Computed values

NaMn(CN)₃ (#148) / DFT (r2SCAN) / elastic constant C15: 2.5 GPa
CrON (#12) / DFT (r2SCAN) / elastic constant C11: 555 GPa / elastic constant C12: 145 GPa / elastic constant C13: 199 GPa / elastic constant C22: 319 GPa / elastic constant C23: 177 GPa / elastic constant C33: 484 GPa
C₁₁H₁₀F₂O₂ (#2) / r²SCAN+rVV10 / elastic constant C11: 19.4 GPa / elastic constant C12: 10.6 GPa / elastic constant C13: 12.0 GPa / elastic constant C22: 19.3 GPa / elastic constant C23: 11.7 GPa / elastic constant C33: 14.3 GPa
NiCoP4O12 (C2/c) / r²SCAN+U / elastic constant C11: 93.4 GPa / elastic constant C12: 41.5 GPa / elastic constant C13: 45.4 GPa / elastic constant C22: 150 GPa / elastic constant C23: 70.3 GPa / elastic constant C33: 114 GPa
CoPd6Ag (P4/mmm) / DFT (r2SCAN) / elastic constant C11: 197 GPa / elastic constant C12: 155 GPa / elastic constant C13: 146 GPa / elastic constant C33: 205 GPa / elastic constant C44: 68.2 GPa / elastic constant C66: 79.3 GPa
Ca6Ge2N (Fm-3m) / DFT (r2SCAN) / elastic constant C11: 89.5 GPa / elastic constant C12: 17.8 GPa / elastic constant C44: 38.1 GPa
LiCa₄B₃N₆ (#229) / DFT (r2SCAN) / elastic constant C11: 176 GPa / elastic constant C12: 49.5 GPa / elastic constant C44: 46.5 GPa
SbO(AsO4) (C2/c) / DFT (r2SCAN) / elastic constant C44: 29.6 GPa / elastic constant C55: 89.7 GPa / elastic constant C66: 42.4 GPa / elastic constant C15: 16.4 GPa / elastic constant C25: 34.0 GPa / elastic constant C35: -21.3 GPa
Mg3In8 (C2/m) / DFT (r2SCAN) / elastic constant C44: 11.8 GPa / elastic constant C55: 10.0 GPa / elastic constant C66: 10.0 GPa / elastic constant C15: 2.7 GPa / elastic constant C25: 0.5 GPa / elastic constant C35: -0.5 GPa
BaZn3(CO3)4 (R32) / DFT (r2SCAN) / elastic constant C11: 183 GPa / elastic constant C12: 127 GPa / elastic constant C13: 77.6 GPa / elastic constant C33: 116 GPa / elastic constant C44: 24.5 GPa / elastic constant C14: 4.9 GPa
Co2AsP (P21/m) / DFT (r2SCAN) / elastic constant C46: -6.8 GPa
La2Y3S4 (C2/m) / DFT (r2SCAN) / elastic constant C46: -11.5 GPa
Ca3Co3N5 (P-1) / DFT (r2SCAN) / elastic constant C11: 201 GPa / elastic constant C12: 86.2 GPa / elastic constant C13: 70.5 GPa / elastic constant C22: 175 GPa / elastic constant C23: 87.4 GPa / elastic constant C33: 190 GPa
BaRhPtIn2 (P4/nmm) / DFT (r2SCAN) / elastic constant C11: 115 GPa / elastic constant C12: 59.0 GPa / elastic constant C13: 69.9 GPa / elastic constant C33: 116 GPa / elastic constant C44: 17.3 GPa / elastic constant C66: 21.9 GPa
Ca₂MnVO₇ (#8) / r²SCAN+U / elastic constant C44: 46.3 GPa / elastic constant C55: 44.2 GPa / elastic constant C66: 31.0 GPa / elastic constant C15: -5.4 GPa / elastic constant C25: 23.1 GPa / elastic constant C35: 6.0 GPa
Ca₃HfZr₂As₆ (#12) / DFT (r2SCAN) / elastic constant C44: 63.4 GPa / elastic constant C55: 63.0 GPa / elastic constant C66: 54.1 GPa / elastic constant C15: -19.6 GPa / elastic constant C25: 19.6 GPa / elastic constant C35: 0.1 GPa